crystal  case  theory  remark  result
freestanding ZrO₂ membrane with (111) faces and 5 cation layers, derived from the polar oIII polymorph (Pca2_1)  polar axis ∥ c, double-sided H₂O adsorption at 2 per 46 Å² per face  LDA on r²SCAN+rVV10 geometries  the same calculation in r2SCAN+rVV10 missed its lab check; includes the effect of the field from its faces' net charge; it may have no barrier to the lower form; only metastable  mean H₂O uptake energy per molecule, relative to the adsorbate-free film (negative if downhill) -1.674 eV
freestanding HfO₂ membrane with (011) faces and 8 cation layers, derived from the polar oIII polymorph (Pca2_1)  bulk P ∥ c, 1 × [substitutional N_O on the +P face, H⁺(ads) on the −P face] per 37 Å² cell  r²SCAN on r²SCAN+rVV10 geometries  not checked against measurements; rough, as the bare film leaves this phase  ΔE_rxn per surface charge pair for bare slab + NH₃ → modified slab + H₂O 2.171 eV